First-principles data

1. PdRhSe4 (P2/m): r2SCAN+rVV10 maximum ρλ over the transport axes 32.2 ×10⁻¹⁶ Ω m²